Simulation summary

Measurements on Fe2O3 (R-3c) find a mean surface energy of 1.357 J/m². At the r2SCAN+U+rVV10 level, alpha-Fe2O3 (10-14) (R-3c) shows a surface energy per unit area of 1.77 J m⁻².